MgCa2Te2I2 (R-3m, no. 166) by HSE06+D3 -> theoretical smallest direct gap 3.71 eV, calculated density 4.60 g/cc, energy above the convex hull of competing phases 20 meV per atom
TlAcTe2 (R3m) by r2SCAN+rVV10 -> ΔHf -1.29 eV/atom
TlI3 (Pnma, no. 62) by r2SCAN+rVV10 -> net spin moment 0.00 Bohr magnetons per atom
α-PbO2-type GeO2 (Pbcn, no. 60) by r2SCAN -> ΔHf -1.78 eV/atom [expt.: GeO2 (phase not stated): formation enthalpy = -580 kJ/mol (298 K)]
KIO2F2 (Pca2_1, no. 29) by r2SCAN+rVV10 -> lowest optical phonon frequency at Γ -12 1/cm, max. Gamma-point phonon frequency (incl. LO/TO splitting) 849 1/cm
AsTeI (P3m1, no. 156) by r2SCAN+rVV10 -> theoretical Kane energy EP of the lowest direct interband transition 2.21 eV
PdFeKO4 (P2/m, no. 10) by r2SCAN (remark: or more) -> effective electron mass mn* in the direction of largest mass 50 m_0
SnNiTm (Pnma, no. 62) by r2SCAN (remark: 4f moments left out) -> net spin moment 0.00 Bohr magnetons per atom